Within r2SCAN, Cu (fcc) sigma-3 (112)[1-10] symmetric tilt grain boundary containing Mn (one solute atom per 0.63 nm²) (remark: this method missed its lab check) is found to have a segregation energy from a substitutional site in bulk Cu (negative if bound) (most stable site) of -0.15 eV.